Calculated properties

According to r2SCAN+rVV10, a gain peak (mostly the symmetric C-H stretch of CH3 bonded to Si) in the infrared difference spectrum (after less before, reacting groups only, field normal to the surface, 20 cm-1 line width) of the step O-H* + SiMe3(NMe2) → O-SiMe3* + HNMe2 on α-cristobalite SiO2(101) slab bearing 4.9 single silanols (≡Si-OH) per square nanometer of surface (1.6 nm² surface cell) (remark: not checked against measurements; the product may have lower forms) has an infrared intensity gained (per cell, as that of one line of the same height) of 1.3 km/mol.
According to r2SCAN+rVV10, a gain peak (mostly the symmetric C-H stretch of CH3 bonded to Ga) in the infrared difference spectrum (after less before, reacting groups only, field normal to the surface, 20 cm-1 line width) of the step GaMe3 → GaMe2* + Me* on pristine Mo(110) (1.1 nm² surface cell) (remark: not checked against measurements; the product may have lower forms) has an infrared intensity gained (per cell, as that of one line of the same height) of 11 km/mol.
According to r2SCAN+rVV10, a gain peak (mostly the symmetric C-H stretch of CH3 bonded to C; the higher in wavenumber of 2 such) in the infrared difference spectrum (after less before, reacting groups only, field normal to the surface, 20 cm-1 line width) of the step O-H* + GaEt3 → O-GaEt2* + C2H6 on OH-covered monoclinic HfO2(-111) (2.3 terminal OH nm⁻², 2.3 bridging OH nm⁻²) (1.3 nm² surface cell) (remark: not checked against measurements; the product may have lower forms) has an infrared intensity gained (per cell, as that of one line of the same height) of 1.3 km/mol.